First-principles data

r2SCAN run on matlockite-type SrClF finished: crystallographic density Dx = 3.97 g/cm³, energy above the convex hull of competing phases = -57 meV/atom, cohesive energy per atom = 4.93 eV atom⁻¹
PBEsol+DMFT at 600 K with a fixed double counting, paramagnetic run on Co2CuGe2 (No. 51) finished: band gap of the paramagnetic state from DMFT = 0.0 eV, ratio of the DMFT effective mass to the band mass = 1.39, coefficient of the T-linear electronic heat capacity per formula unit in DMFT = 11.5 mJ/(mol K²), instantaneous local moment (DFT+DMFT) = 1.378 μB, long-time local moment from DMFT = 0.21 μB
derived from the RPA on the volume (on r2SCAN's orbitals) run on Ca2Cu7Al3 (No. 10) finished: density (RPA) = 5.23 g/cm³
r2SCAN+U run on PbFe2(AsO4)2(OH)2 (No. 12) finished: crystallographic density Dx = 5.30 g/cm³, energy above the convex hull of competing phases = 7 meV/atom [experimental value: PbFe2(AsO4)2(OH)2 (carminite, Cccm): density = 5.46 g/cm³ (X-ray cell)]
r2SCAN+rVV10 run on BaCu2Te2 (Pnma) finished: bulk modulus B = 55 GPa
r2SCAN+rVV10 run on Y2Ru3Ge5 (No. 72) finished: average volume per atom = 17.4 Å³/atom
r2SCAN+rVV10 run on InOOH-type ScO(OH) finished: formation energy per atom = -2.85 eV atom⁻¹ [experimental value: ScO(OH) (orthorhombic): formation enthalpy = -1093.3 kJ/mol (298 K)]
HSE06 run on CF-type CaAl2O4 finished: Heyd–Scuseria–Ernzerhof (HSE06) bulk modulus B = 204 GPa, shear modulus (HSE06) = 135 GPa, elastic modulus E at the HSE06 level = 332.6 GPa
HSE06 fit to orders, Monte Carlo run on perovskite MnTiO3 finished: antiferromagnetic ordering temperature T_N by HSE06 total-energy mapping = 27 K [experimental value: MnTiO3 (R-3): Néel temperature = 65 K]
r2SCAN run on SrTa2N4 (No. 63) finished: average volume per atom = 12.5 Å³/atom
r2SCAN+rVV10 run on (11-20) trigonal Te surface (No. 152) finished: surface energy per unit area = 0.27 J m⁻²
r2SCAN run on (10-14) Sb3AsTe3 surface (No. 160) finished: surface energy per unit area = 0.28 J m⁻²
r2SCAN run on La3Co2Ga3 (No. 63) finished: net magnetization = 0.00 μB per atom
r2SCAN+U+rVV10 run on Li2SnV3O8 (No. 9) finished: formation energy per atom = -2.38 eV atom⁻¹
rev-vdW-DF2 run on Sr2NiCu (No. 194) finished: formation energy per atom = -0.12 eV atom⁻¹
r2SCAN+U run on Al2VO5 (Pnnm) finished: crystallographic density Dx = 3.33 g/cm³, energy above the convex hull of competing phases = 98 meV/atom
r2SCANh run on SrCa2N2 (No. 164) finished: net magnetization = 0.00 μB per atom
r2SCAN+rVV10 run on half-Heusler LiMgP (F-43m), (111) surface (remark: may be polar) finished: surface energy per unit area = 0.91 J m⁻²
r2SCAN run on Fe8Co2Si (No. 12) finished: formation energy per atom = -0.12 eV atom⁻¹
diffusion Monte Carlo on cohesion (with LDA's fixed nodes, against r2SCAN+rVV10) run on MgAl2SiN4 (No. 121) finished: diffusion Monte Carlo correction to the cohesive energy = -0.13 eV atom⁻¹
diffusion Monte Carlo on cohesion (with LDA's fixed nodes) run on CaMg3Si4O12 (C2) finished: DMC atomization energy per atom = 6.128 eV atom⁻¹
HSE06+D3 run on Ag2ZnGeTe4 (I-4) finished: calculated Eg^dir = 1.05 eV, calculated Eg (with SOC) = 0.83 eV, crystallographic density Dx = 6.17 g/cm³, energy above the convex hull of competing phases = 20 meV/atom
G0W0 from HSE06 with spin-orbit coupling run on AgCd2InSe4 (No. 121) finished: E_inv (G0W0, negative for inverted bands) = 1.46 eV, G₀W₀ margin of the topological class = 1.46 eV
HSE06 run on chalcopyrite LiGaTe2 (I-42d) finished: calculated Eg^dir = 2.58 eV, calculated Eg (with SOC) = 2.22 eV [experimental value: band gap = 2.31 eV (chalcopyrite), band gap = 2.41 eV (chalcopyrite, single crystal, 298 K)]
r2SCAN run on BaMgPF (No. 129) finished: shear modulus = 31 GPa, Young's modulus of elasticity = 78 GPa
HSE06 run on Hg2Ge2As3P (C2) finished: calculated band-gap energy = 0.00 eV
r2SCAN run on Rb2LiRuH6 (No. 164) (remark: the magnetic order is undecided) finished: largest atomic magnetic moment = 0.52 μB, volume magnetization μ0M = 0.07 T, lowest energy among non-FM spin configurations, referenced to FM = 0.0 meV per magnetic atom
r2SCAN run on Hf2Ni3Al5 (Cmc21), (100) surface, no spin finished: work function = 4.62 eV
r2SCAN run on K2SiAs2 (No. 72) finished: average volume per atom = 29.6 Å³/atom
r2SCAN+U+rVV10 run on CaVO2 (No. 166) finished: average volume per atom = 11.5 Å³/atom
the RPA on formation and cohesion (on r2SCAN's orbitals) run on FeB-type TiSi finished: cohesive energy E_coh from ACFDT-RPA = 5.22 eV atom⁻¹
r2SCAN run on wolframite-type GaTaO4 finished: bulk modulus B = 224 GPa